DFT results

Within DFT-PBE, monoclinic Cd₄SeTe₃ [Cm, monoclinic] (+2.4% biaxial strain in the (100) plane, other dimensions held) is found to have a mean electron mass of 0.04 m_e.

trigonal LaIn₂N₃ [P3̄m1, trigonal] was studied in DFT-PBEsol, where its mean electron mass equals 0.14 m_e.

Within DFT-PBEsol, tetragonal Hf₂ZrO₆ [I4/mmm, tetragonal] (at 8 GPa) is found to have a mean electron mass of 0.85 m_e.

orthorhombic K₅PS₄Cl₂ [Amm2, orthorhombic] was studied in DFT-PBEsol, where its mean electron mass equals 1.39 m_e.

MgGeO2 [P4/nmm] was studied in DFT (LDA), where its mean electron mass equals 0.40 m_e.

trigonal CdZnTe₂ [P3m1, trigonal] was studied in DFT-PBEsol, where its mean electron mass equals 0.07 m_e.

Within mBJ, orthorhombic GaAl₂AsSb₂ [Imm2, orthorhombic] is found to have a mean electron mass of 0.20 m_e.

Within DFT-PBE, monoclinic Al₄PAs₂Sb [Cm, monoclinic] (remark: doubtful) is found to have a mean electron mass of 0.34 m_e.

trigonal SiSSe [P3m1, trigonal] was studied in DFT (LDA), where its mean electron mass equals 0.31 m_e.

Within GLLB-SC, trigonal Sn₂SSe₃ [P3̄m1, trigonal] (+0.5% biaxial strain in the (0001) plane) is found to have a mean electron mass of 0.39 m_e.

Within DFT (LDA), orthorhombic HfZr₂TiO₈ [C222, orthorhombic] (-2% biaxial strain in the (001) plane) is found to have a mean electron mass of 0.73 m_e.

theta-Al₂O₃ (+2% uniaxial strain along [001]) was studied in DFT-PBEsol, where its mean electron mass equals 0.38 m_e.

Within DFT-r2SCAN, rhombohedral BaSnF₆ [R3̄, rhombohedral] (-0.75% biaxial strain in the (0001) plane) is found to have a mean electron mass of 0.65 m_e.

Within RPBE, CdZnSn2O6 [R3] (+2.25% uniaxial strain along [0001]) is found to have a mean electron mass of 0.19 m_e.

orthorhombic CaAl₂HfO₆ [Imm2, orthorhombic] (at 4 GPa) was studied in DFT-PBE, where its mean electron mass equals 1.12 m_e.

trigonal Ga₅AlP₆ [P3m1, trigonal] (+1% uniaxial strain along [1-100]) was studied in DFT-PBE, where its mean electron mass equals 0.17 m_e.